Calculated properties

[HSE06] Ni4Zn3Al (I4/mmm): computed band gap Eg = 0.00 eV
[HSE06+D3] rhombohedral indium monoselenide, shear strain of +1.5% between the [1-100] and [0001] directions: computed band gap Eg = 1.22 eV; vs observed: unstrained InSe (rhombohedral, R3m): band gap 1.32 eV (indirect)
[HSE06] MgZnGeS4 (I-4), uniaxial strain ε = -1.2% along [110]: computed band gap Eg = 3.51 eV
[HSE06] CaRhCoP2 (I-4m2): computed band gap Eg = 0.00 eV